Computed values

Within scalar-relativistic CCSD(T), an isolated neutral Sn–Pb atom pair (spin treatment: unrestricted, state: lowest found) (remark: unlike r2SCAN's) is found to have a 2M_S at R = 2.2 Å of 0.00.